Simulation summary

compound, space group, method, absorption of a small sphere in water (400 to 700 nm) [μm²/μm³], absorption of a small sphere in water (700 to 1350 nm) [μm²/μm³]
Cu₃IrY₂Ge₄, P4̄m2, r2SCAN meta-GGA, 17, 5.9